Computed values

We ran DFT (r2SCAN) on Mg7In2Ga (P3m1) and found that its minimum Mg–In interatomic distance is 2.82 Å, its minimum Mg–Ga interatomic distance is 2.83 Å and its nearest-neighbour spacing d(Mg–Mg) is 2.96 Å.

We ran r2SCAN+rVV10 on C6H6BBrO2 (P-1) and found that its minimum H–O interatomic distance is 0.98 Å, its minimum C–H interatomic distance is 1.08 Å, its minimum B–O interatomic distance is 1.37 Å, its nearest-neighbour spacing d(C–C) is 1.39 Å and its minimum C–Br interatomic distance is 1.92 Å.

We ran r2SCAN+rVV10 on GaLa3Sb (P21/m) and found that its nearest-neighbour spacing d(Ga–Ga) is 2.68 Å, its minimum La–Ga interatomic distance is 3.16 Å and its minimum La–Sb interatomic distance is 3.28 Å.

When PdIrNi2 (Pmmm) is calculated with DFT (r2SCAN), the minimum Ni–Ir interatomic distance is 2.55 Å and the minimum Ni–Pd interatomic distance is 2.62 Å.

We ran DFT (r2SCAN) on Ni2CeLaGe4 (Amm2) and found that its minimum Ni–Ge interatomic distance is 2.32 Å, its minimum Ce–Ge interatomic distance is 3.14 Å and its minimum La–Ge interatomic distance is 3.19 Å.

We ran DFT (r2SCAN) on Pd8SbSe2 (C2/m) and found that its minimum Pd–Se interatomic distance is 2.46 Å and its minimum Pd–Sb interatomic distance is 2.74 Å.

We ran DFT (r2SCAN) on PuCe2S6 (Immm) and found that its minimum Pu–S interatomic distance is 2.80 Å and its minimum Ce–S interatomic distance is 2.84 Å.

We ran DFT (r2SCAN) on Ca3Ce2ThN6 (C2/m) and found that its minimum Ce–N interatomic distance is 2.40 Å, its minimum Th–N interatomic distance is 2.46 Å and its minimum Ca–N interatomic distance is 2.55 Å.

When CuAgTl2Cl4 (I-42m) is calculated with r2SCAN+rVV10, the minimum Cu–Cl interatomic distance is 2.36 Å, the minimum Ag–Cl interatomic distance is 2.61 Å and the minimum Tl–Cl interatomic distance is 3.16 Å.

We ran DFT (r2SCAN) on OsTl2O2F4 (C2/m) and found that its minimum Os–O interatomic distance is 1.74 Å, its minimum Os–F interatomic distance is 1.98 Å and its minimum Tl–F interatomic distance is 2.93 Å.

When In2Sc2La (P4/mbm) is calculated with DFT (r2SCAN), the minimum Sc–In interatomic distance is 3.02 Å and the nearest-neighbour spacing d(La–La) is 3.22 Å.

We ran DFT (r2SCAN) on GaHfSi (Cmcm) and found that its nearest-neighbour spacing d(Si–Si) is 2.50 Å, its nearest-neighbour spacing d(Ga–Ga) is 2.64 Å and its minimum Hf–Si interatomic distance is 2.70 Å.